DFT results

Au_4 cluster on an h-BN monolayer, unreacted with the surface; HSE06+D3(BJ)//r2SCAN+rVV10 (remark: the same calculation in r2SCAN+rVV10 missed its lab check; the flat form may be barely stable, or a saddle); energy of the heaped or upright form less the flat-lying form -0.48 eV
cluster of 3 Cu atoms on the 2×1-reconstructed Ge(100) surface with one H adsorbed on each dimer atom, unreacted with the surface; rev-vdW-DF2 (remark: the same calculation in r2SCAN+rVV10 missed its lab check; rests on an intact structure that is metastable against reacting with the surface; the flat form isn't level); energy of the heaped or upright form less the flat-lying form 0.00 eV